DFT results

Within HSE06, SrPd2SiSb (I4mm) is found to have a volume of 21 Å³ per atom. orthorhombic Cd2InLiSe2Te2 (Fmm2, #42) was studied in r2SCAN, where its volume equals 31 Å³ per atom. tetragonal intermetallic VCo3Al2 (P4/mmm, #123) was studied in PBEsol, where its volume equals 11 Å³ per atom. Within PBEsol+SOC, hexagonal lanthanum platinum arsenide (LaPtAs) (P-6m2, #187) is found to have a formation energy of -1.3 eV per atom.